4H-SiC (space group P63mc), As on Si's site next to F on C's site, 4H polytype, charge 0, C1 symmetry
functional: HSE06 at r²SCAN's lattice
d<sub>min</sub>(F–Si) at the defect: 1.624 Å